Computed values

The ligand transfer F* + Si(CH3)4 → CH3* + SiF(CH3)3, which hands CH3 to the added Ga atom (originally bonded to 6 F) on GaF3(01-12) with one added GaF3 unit (2.01 nm² cell) was studied in r2SCAN+rVV10 (remark: a surface atom is also pulled from its site; the product has a lower form), where its new C–Ga bond length in the product equals 1.91 Å.